[MS2] Sn2Ge3CSi4 (Cm, No. 8) (remark: doubtful: it includes the strain energy of another functional's geometry): energy of mixing from SnGe2Si2 and SnC2Si2 in the Cm structure = 95.56 meV/atom
[LDA] Sn2GeC3Si4 (Cm, No. 8) (remark: doubtful: it includes the strain energy of another functional's geometry): energy of mixing from SnGe2Si2 and SnC2Si2 in the Cm structure = -70.56 meV/atom